Simulation summary

A (100)-oriented surface of Ca$_3$La$_8$N$_9$H$_2$ (space group P$\bar{1}$, No. 2) was studied in r2SCAN+rVV10, where its γ$_{surf}$ equals 0.95 J/m2.